First-principles data

HSE06-D3(BJ)//r2SCAN+rVV10 gives H2O adsorbed on a full inhibitor layer of bis(dimethylamino)dimethylsilane (bound by SiMe2(NMe2)2 + H* → SiC4H12N* + C2H7N; 2.1 per nm²) on amorphous SiO2 with 4.1 OH/nm² (1.45 nm² supercell) (remark: r2SCAN+rVV10 missed its lab check on layers' densities and losses; one patch of a glass that a learned potential made; the slab has a lower form) a molecular adsorption energy (negative if bound) of -0.59 eV.